Crystal, Space group, System, Theory, Result, experiment
RbHS, P21/m, -0.75% biaxial strain in the (010) plane, HSE06 hybrid DFT, calculated direct band gap 4.264 eV, -
CuGaSnTe4, "I-4, no. 82", -, HSE06 hybrid DFT, calculated direct band gap 1.176 eV, -
NiAs-type magnesium selenide, "P63/mmc, no. 194", -, HSE06 hybrid DFT, calculated direct band gap 3.409 eV, "MgSe (zinc blende, F-43m): band gap 4.05 eV (300 K)"
MgB2SeS3, Cm, +2.25% biaxial strain in the (100) plane, mBJ, calculated direct band gap 3.237 eV, -
Ra2AuInO4, "P4/mmm, no. 123", (110) in-plane biaxial strain of +1.5%, r2SCAN meta-GGA, calculated direct band gap 1.762 eV, -
Sr2CdSb2, "Cmc21, no. 36", "[001] axis strained by +1%, remaining dimensions unchanged", HSE06 hybrid DFT, calculated direct band gap 1.259 eV; elastic strain energy 0.382 meV/atom; uniaxial stress (tension positive) 0.360 GPa, -
perovskite lanthanum yttrium oxide, -, (001) in-plane biaxial strain of +1.2%, evGW0@PBEsol, calculated direct band gap 7.953 eV, -
NaAlSe2, "R-3m, no. 166", -, AM05, calculated direct band gap 2.123 eV, -
CdHgS2, P3m1, -1.2% biaxial strain in the (0001) plane, DFT (PBEsol), calculated direct band gap 0.159 eV, -
AgAl2S3I, Cm, on the lattice of AgGa2S3I, TASK, calculated direct band gap 3.572 eV, -
LiCl2, P-1, -, PBEsol+D3, calculated direct band gap 2.515 eV, -
InAl2N3, Imm2, +0.5% biaxial strain in the (010) plane, HSEsol, calculated direct band gap 2.943 eV, -